First-principles data

tetragonal HgCdTe2(001) [zincblende (100)] on a cubic Ge(100) substrate was studied in r2SCAN+rVV10 with HSE06 band edges, where its VBO (HgCdTe2 relative to Ge) equals -0.717 eV and its CBO (HgCdTe2 relative to Ge) equals -0.956 eV.